Simulation summary

Formula & System & Theory & Remark & Core-level Al 2p binding-energy shift (relative to the same atom without the defect) [eV] \\
\hline
amorphous HfO$_{2}$ on an amorphous Al$_{2}$O$_{3}$ substrate & Al atom (bonded to 4 O at 1.82 to 2.01 Å; 1.6 Å from the defect's centre; 1.9 Å into the amorphous Al2O3 from the interface) at an O vacancy (charge 0; 0.3 Å into the amorphous Al2O3 from the interface) in a stack & HSE06 ΔSCF & atoms' shifts narrowly missed their lab check; one small model of the interface; the frozen core made Al's shifts 12% off in test molecules & -0.71 \\